Co4PdSi5 [P4/m] by GGA-PBEsol → energy of formation -0.48 eV per atom
MgB2O4 (magnesium metaborate) [I4/m] by GGA-PBEsol → energy of formation -2.48 eV per atom
CNNbW [P4/mmm] by GGA-PBEsol → energy of formation -0.37 eV per atom
C3Ge5Si7Zr [R3m] by GGA-PBEsol → energy of formation 0.24 eV per atom
Ca3FeO8Ru [R3m] by TM (remark: doubtful: it includes the strain energy of another functional's geometry) → energy of formation -1.88 eV per atom
FeHfSb [P63mc] by r²SCAN (remark: doubtful) → energy of formation -0.28 eV per atom
Fe6SnGe [P4/mmm] by GAM → energy of formation -0.10 eV per atom
In5Ni [I4/mcm] by WC → energy of formation -0.01 eV per atom
S8W2Zr [P-3m1] by HSE06+D3(BJ) (remark: doubtful: it includes the strain energy of another functional's geometry) → energy of formation -0.54 eV per atom
Fe5Ni7 [Cmmm] by MACE-MPA-0 (machine-learned potential) → energy of formation -0.03 eV per atom
MgMn4S4Te [I-4m2] by r²SCAN → energy of formation -1.05 eV per atom
Sn5Se2Te3 [Immm] by PET-OMat-S (machine-learned potential) → energy of formation -0.34 eV per atom